Calculated properties

* Sr2Mg2ZnGa3Si4 in Cm: r²SCAN mean distance from the Ga site to its 7 nearest neighbours 2.709 Å